Calculated properties

formula	symmetry	case	method	remark	result
cobalt monoaluminide (CoAl)	Pm-3m	substrate-free layer, 1.84 nm thick, parallel to the (100) plane, 13 atomic layers, both faces Al-terminated, 300 K, current along [010], by projection on atomic spheres	GGA-PBEsol	-	fraction of the ballistic conductance carried by layer 5 from the top (Al) 0.6 %
oxygen interstitial near the heterointerface of an amorphous HfO₂ film on amorphous Al₂O₃	-	1.8 Å into the amorphous HfO2 from interface 1, bonded to 2 Al + 1 O at charge +2, bonded to 4 Al at charge -2	HSE	one site in one model; a metastable level; the glass itself may hold the carrier; the defect moves or rebonds away from this site; its depth differs with its charge; this method missed its lab check; includes rebonding	optical (vertical) transition level ε_opt(+1→0) with respect to the valence band maximum of amorphous HfO₂ 3.82 eV; E_relax after vertical transition (+1 → 0) 3.29 eV; mass-weighted displacement ΔQ between charge states +1 and 0 21.7 amu^½ Å
reaction Cu(acac)2* → Cu(acac)* + acac* on Al-terminated θ-CuAl₂(001) precovered with 2.7 CH₃CH(CH₂)CH₃ per nm²	-	1.83 nm² cell, acac: acetylacetonate	rev-vdW-DF2	the surface itself rearranges; the layer rearranges into a higher form than its reference, and a lower one may exist; the search may have missed a lower arrangement of the layer	zero-point energy correction to the forward activation energy -0.01 eV
gaseous In(iPr)3	-	name: triisopropylindium	G0W0@ωB97X-D3(BJ)//ωB97X-D3(BJ)	not checked against measurements	vertical ionization energy from occupied level 14 (counted from the HOMO, degenerate levels as one) 23.5 eV; vertical ionization energy from occupied level 15 (counted from the HOMO, degenerate levels as one) 24.4 eV
amorphous GaZnO_x (Ga/Zn = 1/2)	-	Zn atom (bonded to 4 O at 1.91 to 2.16 Å), defect-free, quenched sample 4	LAK on r2SCAN geometries	such values missed their lab check; a learned potential made the glass	⁶⁷Zn NMR quadrupolar coupling parameter C_Q -25.2 MHz
cubic ceric oxide	-	beryllium replacing cerium	HSE	r2SCAN misplaces the host's 4f levels; a charge may not be stable; the host's gap may be too narrow	trap level Et − Ev (+4/+3) 1.05 eV; trap depth Ec − Et (+4/+3) 2.57 eV; trap level Et − Ev (+3/+2) 1.27 eV; trap depth Ec − Et (+3/+2) 2.36 eV
conversion of CH₃C(O)OOH and SiF(OH)₂(CH₃) to CH₃COOH and SiF(OH)₂(OCH₃) in an aqueous medium	-	undissociated molecules at 1 mol/L in pure water, no explicit solvent	ωB97M-V/C-PCM//B3LYP-D4	checked against only a few measurements	ΔG_rxn at 25 °C -324.2 kJ/mol
gaseous PtOF2	-	name: difluorooxoplatinum	binary-encounter-Bethe (BEB) theory on G0W0 levels//ωB97X-D3(BJ)	not checked against measurements	rate coefficient for ionization by electron impact (Maxwell–Boltzmann distribution, k_BT_e = 2 eV) 7.4e-17 m³/s; rate coefficient for ionization by electron impact (Maxwell–Boltzmann distribution, k_BT_e = 3 eV) 8.7e-16 m³/s; rate coefficient for ionization by electron impact (Maxwell–Boltzmann distribution, k_BT_e = 5 eV) 7.5e-15 m³/s; rate coefficient for ionization by electron impact (Maxwell–Boltzmann distribution, k_BT_e = 10 eV) 4.9e-14 m³/s
hydrogen interstitial (H_i) in amorphous Ga-Sn oxide with Ga:Sn = 1:1	-	-	HSE06 (relaxed in HSE06)	a learned potential made the glass; not checked against measurements; leaves out levels buried in the valence band; some of its traps are shallow in r2SCAN, and may ionise in a larger cell	σ(εKS) of the filled defect level over sites, charge -1, OH group with two trapped electrons nearby 0.35 eV
isolated N adatom on single-layer WS₂	-	-	r2SCAN+rVV10	this method missed its lab check on barriers; it may desorb before it hops; the adatom is metastable, as it's lower once it enters or rearranges the surface; it may sink or react before it hops; the saddle lies beneath the surface	minimum activation energy for surface diffusion by hopping 1.526 eV
β-gallium sesquioxide	C2/m	lead replacing gallium, octahedral Ga site, charge +1, no free-carrier scattering, 1e20 defects/cm³, averaged over directions	PBEsol (partly with r2SCAN force constants) + T-matrix and Boltzmann transport	the same calculation in r2SCAN missed its lab check on dopants that give free carriers; the defect's scattering is probably a little low; probably a little high, from the phonon mesh	relative lowering of the 300 K lattice thermal conductivity 24 %; additional thermal resistivity at 300 K 19 m K/kW
O_i near the SiO₂/GaN interfaces (polar faces of GaN)	-	0.2 Å into the GaN from interface 1, the Ga face, (0001), of GaN against SiO2, bonded to 2 Ga + 1 N at charge +2, bonded to 3 Ga at charge -2	TASK	one site in one model; the same calculation in HSE06 missed its lab check	ε(0/-2) − E_VBM, GaN 1.43 eV